DFT results

| crystal | case | theory | remark | distance from the attacked In to the leaving O [Å] | distance from the attacked In to the molecule's attacking H [Å] | distance from the molecule's attacking H to the transferred H [Å] | distance from the leaving O to the transferred H [Å] |
|---|---|---|---|---|---|---|---|
| InGaZnO4 glass | reaction In-O + H2 → In-H + H-O of one molecule with one In-O bond, at one 2.18 Å bond picked as typical, with the attacked In bonded to 5 O, and the leaving O to 1 Ga, 1 Zn and 1 In at angles of 114° and 126° to the bond, in the product | r²SCAN+rVV10 | a learned potential made the glass; other bonds change too; reducing the cations instead may be far more favourable | 3.26 | 1.97 | 2.02 | 0.99 |